Simulation summary

hydroxylated ZrO2(-111) in the monoclinic phase, with 4.5 bridging OH/nm², MoO2Cl2 adsorbed on a full inhibitor layer of acetylacetone (enol) (bound by Hacac + OH* → C5H7O2* + H2O; 3.0 per nm²), lateral cell area 1.33 nm², under 10 Pa of gas
functional: transition-state theory on r²SCAN+rVV10
remark: not checked against measurements; with estimated vibrations
common logarithm of the fraction of sites occupied by the intact molecule at equilibrium at 400 °C, disregarding reactions: -8.0

disordered RuO2 layer on Ru(0001), with 3.8 OH per nm² (a model of ruthenium's native oxide), tricarbonyl(trimethylenemethane)ruthenium adsorbed on a full inhibitor layer of butanethiol (bound by BuSH + OH* → C4H9S* + H2O; 3.8 per nm²), 1.57 nm² cell, gas at 10 Pa
functional: transition-state theory on r²SCAN+rVV10
remark: not checked against measurements; one patch of a glass that a learned potential made; with estimated vibrations
common logarithm of the fraction of sites occupied by the intact molecule at equilibrium at 250 °C, disregarding reactions: -8.3

a-SiO2 with an OH site density of 4.1 sites/nm², tricarbonyl(trimethylenemethane)ruthenium adsorbed on a full inhibitor layer of 1,3-dimethylimidazol-2-ylidene (bound by IMe + H* → C5H9N2*; 0.7 per nm²), lateral cell area 1.45 nm², under 10 Pa of gas
functional: transition-state theory on r²SCAN+rVV10
remark: not checked against measurements; one patch of a glass that a learned potential made; the slab has a lower form; with estimated vibrations
common logarithm of the fraction of sites occupied by the intact molecule at equilibrium at 250 °C, disregarding reactions: -7.6

clean (111) surface of copper, tetrakis(tert-butoxo)hafnium adsorbed on a full inhibitor layer of aniline (bound by aniline → C6H6N* + ½ H2; 5.4 per nm²), less one molecule per cell,, lateral cell area 1.48 nm², under 10 Pa of gas
functional: transition-state theory on r²SCAN+rVV10
remark: not checked against measurements; with estimated vibrations
common logarithm of the fraction of sites occupied by the intact molecule at equilibrium at 250 °C, disregarding reactions: -9.8

clean (0001) surface of ruthenium, tetrakis(dimethylamido)hafnium adsorbed on a full inhibitor layer of iodoethane (bound by EtI → C2H4* + I* + ½ H2; 2.5 per nm²), less one molecule per cell,, lateral cell area 1.57 nm², under 10 Pa of gas
functional: transition-state theory on optB88-vdW//r²SCAN+rVV10
remark: not checked against measurements; the inhibitors move aside, over an unknown barrier; with estimated vibrations
common logarithm of the fraction of sites occupied by the intact molecule at equilibrium at 250 °C, disregarding reactions: -10.8

Si(100)-(2×1), with one H on each dimer atom, TiI4 adsorbed, 1.18 nm² cell, gas at 10 Pa
functional: transition-state theory on HSE06-D3(BJ)//r²SCAN+rVV10
remark: not checked against measurements
common logarithm of the fraction of sites occupied by the intact molecule at equilibrium at 250 °C, disregarding reactions: -6.6

clean (100) surface of TiN, MoCl5 adsorbed on a full inhibitor layer of pyrrole (bound by pyrrole → C4H4N* + ½ H2; 3.9 per nm²), lateral cell area 1.78 nm², under 10 Pa of gas
functional: transition-state theory on r²SCAN+rVV10
remark: not checked against measurements; with estimated vibrations
common logarithm of the fraction of sites occupied by the intact molecule at equilibrium at 400 °C, disregarding reactions: 0.0

clean (110) surface of tungsten, TaCl5 adsorbed on a full inhibitor layer of aniline (bound by aniline → C6H6N* + ½ H2; 2.0 per nm²), less one molecule per cell,, lateral cell area 1.48 nm², under 10 Pa of gas
functional: transition-state theory on optB88-vdW//r²SCAN+rVV10
remark: not checked against measurements; with estimated vibrations
common logarithm of the fraction of sites occupied by the intact molecule at equilibrium at 400 °C, disregarding reactions: 0.0

a-Si3N4 with 4.3 NH2/nm² and 4.3 NH/nm², RuO4 adsorbed on a full inhibitor layer of methanesulfonic acid (bound by MeSO3H + NH2* → CH3SO3* + NH3; 3.4 per nm²), lateral cell area 1.16 nm², under 10 Pa of gas
functional: transition-state theory on rev-vdW-DF2//r²SCAN+rVV10
remark: not checked against measurements; one patch of a glass that a learned potential made; the slab has a lower form; with estimated vibrations
common logarithm of the fraction of sites occupied by the intact molecule at equilibrium at 250 °C, disregarding reactions: -8.1

amorphous Al2O3 with 7.2 OH per nm², MoF6 adsorbed on a full inhibitor layer of acetic acid (bound by AcOH + OH* → C2H3O2* + H2O; 5.4 per nm²), less one molecule per cell,, 1.11 nm² cell, gas at 10 Pa
functional: transition-state theory on HSE06-D3(BJ)//r²SCAN+rVV10
remark: not checked against measurements; one patch of a glass that a learned potential made; the reference layer relaxed to a lower form; the slab has a lower form; with estimated vibrations
common logarithm of the fraction of sites occupied by the intact molecule at equilibrium at 400 °C, disregarding reactions: -8.3

bare Mo(110), MoCl5 adsorbed on a full inhibitor layer of acetic acid (bound by AcOH → C2H3O* + O* + ½ H2; 3.9 per nm²), less one molecule per cell,, 1.54 nm² cell, gas at 10 Pa
functional: transition-state theory on rev-vdW-DF2//r²SCAN+rVV10
remark: not checked against measurements; with estimated vibrations
common logarithm of the fraction of sites occupied by the intact molecule at equilibrium at 400 °C, disregarding reactions: 0.0

a-HfO2 with an OH site density of 6.7 sites/nm², H2 adsorbed on a full inhibitor layer of acetic acid (bound by AcOH + OH* → C2H3O2* + H2O; 6.7 per nm²), lateral cell area 1.19 nm², under 10 Pa of gas
functional: transition-state theory on ωB97M-V//r²SCAN+rVV10
remark: r2SCAN+rVV10 missed its lab check on layers' densities and losses; one patch of a glass that a learned potential made
common logarithm of the fraction of sites occupied by the intact molecule at equilibrium at 250 °C, disregarding reactions: -7.1

pristine NiSi(010) in the Pnma setting, where b is the smallest lattice parameter, HfCl4 adsorbed on a full inhibitor layer of butanethiol (bound by BuSH → C4H9S* + H*; 4.4 per nm²), lateral cell area 1.13 nm², under 10 Pa of gas
functional: transition-state theory on rev-vdW-DF2//r²SCAN+rVV10
remark: not checked against measurements; the slab has a lower form; with estimated vibrations
common logarithm of the fraction of sites occupied by the intact molecule at equilibrium at 250 °C, disregarding reactions: -8.2

clean C54-TiSi2(001), tricarbonyl(trimethylenemethane)ruthenium adsorbed on a full inhibitor layer of 3-hexyne (bound by hexyne → C6H9* + H*; 2.6 per nm²), lateral cell area 1.57 nm², under 10 Pa of gas
functional: transition-state theory on optB88-vdW//r²SCAN+rVV10
remark: not checked against measurements; the slab has a lower form; with estimated vibrations
common logarithm of the fraction of sites occupied by the intact molecule at equilibrium at 250 °C, disregarding reactions: -8.3

AlN(0001), with NH2 on three in four of the top Al atoms and NH3 on the rest, (ethylcyclopentadienyl)(pyrrolyl)ruthenium adsorbed, 1.00 nm² cell, gas at 10 Pa
functional: transition-state theory on r²SCAN+rVV10
remark: not checked against measurements; the polar slab has an unscreened field
common logarithm of the fraction of sites occupied by the intact molecule at equilibrium at 250 °C, disregarding reactions: -6.9

model native oxide of Mo: a-MoO3, 4.1 OH nm⁻², HfCl4 adsorbed on a full inhibitor layer of butylphosphonic acid (bound by BuPO3H2 + OH* → PC4H10O3* + H2O; 3.4 per nm²), lateral cell area 1.46 nm², under 10 Pa of gas
functional: transition-state theory on r²SCAN+rVV10
remark: not checked against measurements; a structure isn't fully relaxed; one patch of a glass that a learned potential made; with estimated vibrations
common logarithm of the fraction of sites occupied by the intact molecule at equilibrium at 250 °C, disregarding reactions: -1.0